Computed values

* hydroxylated m-HfO2(-111) (2.3 terminal OH/nm², 2.3 bridging OH/nm²), reaction OH* + aniline → NHPh* + H2O, 1.31 nm² cell, gas at 10 Pa: transition-state theory on rev-vdW-DF2//r2SCAN+rVV10 (remark: not checked against measurements; with estimated vibrations) Arrhenius activation energy for desorption of the gaseous product at 250 °C 0.92 eV, log10[k_des(product) (s⁻¹)] at 250 °C 7.7
* clean Ru(0001) surface, reaction [C2F3O2]* + Ru(tmm)(CO)3 → [C2F3O2]Ru(tmm)(CO)2* + CO (Ru(tmm)(CO)3 = tricarbonyl(trimethylenemethane)ruthenium) at a full inhibitor layer of CF3COOH (bound by CF3COOH → C2O2F3* + ½ H2; 6.3 per nm²), 1.57 nm² cell, gas at 10 Pa: transition-state theory on r2SCAN+rVV10 (remark: not checked against measurements; with estimated vibrations) Arrhenius activation energy for desorption of the gaseous product at 250 °C 0.18 eV, log₁₀ of the Arrhenius prefactor for desorption of the gaseous reaction product, in s⁻¹, at 250 °C 14.6, log10[k_des(product) (s⁻¹)] at 250 °C 12.9
* a-TiO2 with a surface OH coverage of 4.1 per nm², reaction O-H* + MoO2(acac)2 → O-MoO2(acac)* + Hacac (MoO2(acac)2 = bis(acetylacetonato)dioxomolybdenum), 1.46 nm² cell, gas at 10 Pa: transition-state theory on optB88-vdW//r2SCAN+rVV10 (remark: not checked against measurements; a lower, reacted state exists; one patch of a glass that a learned potential made; with estimated vibrations) Arrhenius activation energy for desorption of the gaseous product at 250 °C 1.00 eV, log10[k_des(product) (s⁻¹)] at 250 °C 8.3
* amorphous SiO2 with 4.1 OH per nm², reaction [C4H9O3P]H* + Hf(OtBu)4 → [C4H9O3P]Hf(OtBu)3* + tBuOH (Hf(OtBu)4 = tetrakis(tert-butoxo)hafnium) at a full inhibitor layer of butylphosphonic acid (bound by BuPO3H2 + OH* → PC4H10O3* + H2O; 3.4 per nm²), less one molecule per cell,, 1.45 nm² cell, gas at 10 Pa: transition-state theory on rev-vdW-DF2//r2SCAN+rVV10 (remark: not checked against measurements; a chelated product may be lower; an upper limit; one patch of a glass that a learned potential made; the slab has a lower form; with estimated vibrations) Arrhenius activation energy for desorption of the gaseous product at 250 °C 0.52 eV, log10[k_des(product) (s⁻¹)] at 250 °C 12.4